Computed values

1T-HfS₂ (space group P-3m1, No. 164) | TASK | calculated lowest direct bandgap: 2.764 eV
CdLiNaO₂ (space group P3m1, No. 156), biaxially strained by -3% in the (11-20) plane | r²SCANh | calculated lowest direct bandgap: 2.303 eV
Ga3PAsBi (space group Imm2), on the lattice of Ga3PAsSb | hybrid DFT (HSE06) | calculated lowest direct bandgap: 0.535 eV
LiYSeTe (space group R3m) | hybrid DFT (HSE06) | calculated lowest direct bandgap: 3.012 eV
LiAuO2 (space group Cmcm) | DD-r²SCANH | calculated lowest direct bandgap: 3.481 eV
zinc-blende MgSe (space group F-43m, No. 216), biaxially strained by +1.5% in the (111) plane | QSGW | calculated lowest direct bandgap: 4.791 eV; vs expt.: unstrained MgSe (zinc blende, F-43m): band gap 4.05 eV (300 K)
CdHg₂Te₆Zn₃ (space group Pmm2, No. 25) | PBE0-1/3 | calculated lowest direct bandgap: 2.346 eV
CMgN₂ (space group R-3m, No. 166), biaxially strained by +1.5% in the (0001) plane | HSE12 | calculated lowest direct bandgap: 6.141 eV
BaNiF6 (space group R-3m), +2% uniaxial strain along [1-100] | DFT (r2SCAN) | calculated lowest direct bandgap: 2.223 eV
Pb2HfZrO6 (space group P1) | hybrid DFT (HSE06) | calculated lowest direct bandgap: 3.937 eV
O₆Sn₂Zr (space group P-31m, No. 162) | WC | calculated lowest direct bandgap: 3.140 eV
HgMgP₄Sn₂ (space group I-4, No. 82), +0.8% [001] uniaxial strain | hybrid DFT (HSE06) | calculated lowest direct bandgap: 1.319 eV | total energy per atom referenced to zero strain: 0.276 meV/atom | uniaxial stress (tension positive): 0.445 GPa
Ge₂Si (space group P-3m1, No. 164), biaxially strained by +1.5% in the (0001) plane | r²SCANh | calculated lowest direct bandgap: 0.936 eV
Ca₂SrTe₃ (space group P-3m1, No. 164) | DD-RSH-CAM | calculated lowest direct bandgap: 3.680 eV
ScMoN3 (space group Cmcm) | rev-vdW-DF2+U | calculated lowest direct bandgap: 0.490 eV
SSe₃SnZr (space group Cm, No. 8) | GW (G0W0@r²SCAN) | calculated lowest direct bandgap: 1.829 eV
w-InN, biaxially strained by -1.5% in the (10-10) plane | hybrid DFT (HSE06) | calculated lowest direct bandgap: 0.719 eV; vs expt.: unstrained InN (P63mc): band gap 0.67 eV
CsMg4SbBi2 (space group P4/mmm) | hybrid DFT (HSE06) | calculated lowest direct bandgap: 1.324 eV
AgBa₂O₆Sb (space group I4/m, No. 87) | DFT (r2SCAN) | calculated lowest direct bandgap: 1.102 eV
GeMgSr (space group Pnma, No. 62) | HSE12 | calculated lowest direct bandgap: 0.571 eV
Rb2CsNbO4 (space group I-42m) | sX-LDA | calculated lowest direct bandgap: 4.668 eV
AlGa₂In₂N₅ (space group R3m, No. 160) | DFT (LDA) | calculated lowest direct bandgap: 0.600 eV
Li4Se3S (space group P3m1), +3.6% shear strain between [0001] and [11-20] | DD-r²SCANH | calculated lowest direct bandgap: 1.760 eV
GaH₄InRb₂ (space group Amm2, No. 38), using the K₂InGaH₄ cell parameters | DFT (r2SCAN) | calculated lowest direct bandgap: 1.399 eV
cristobalite-like GeSe₂ (space group I-42d, No. 122) | HSE06@PBE | calculated lowest direct bandgap: 2.521 eV; vs expt.: GeSe2 (P21/c): band gap 2.5 eV (crystalline)
AlInN₂ (space group P-4m2, No. 115) | r²SCAN+D3(BJ) | calculated lowest direct bandgap: 1.579 eV; vs expt.: Al0.5In0.5N (alloy, wurtzite, P63mc): optical gap 2.56 eV (film, sputtered on sapphire, degenerate n-type 10^20-10^21 cm-3, Burstein-Moss shifted)
Ge2Bi2S5 (space group R3m) | hybrid DFT (HSE06) | calculated lowest direct bandgap: 0.321 eV
AsBaHZn (space group P3m1, No. 156) | DSH | calculated lowest direct bandgap: 2.145 eV
As₂Ga₃InSb₂ (space group R3m, No. 160), using the InAl₃As₂Sb₂ cell parameters | HISS (remark: doubtful) | calculated lowest direct bandgap: 0.418 eV
O₄SiSn (space group I-4, No. 82), pressurized to 2.5 GPa | DD-RSH-CAM | calculated lowest direct bandgap: 8.113 eV
LiLuNiSn (space group F-43m, No. 216), biaxially strained by +2% in the (001) plane | hybrid DFT (HSE06) | calculated lowest direct bandgap: 1.002 eV | total energy per atom referenced to zero strain: 7.058 meV/atom | average in-plane stress (tensile positive): 3.280 GPa
GeTe₂Zn (space group P3m1, No. 156) | rev-vdW-DF2 | calculated lowest direct bandgap: 1.343 eV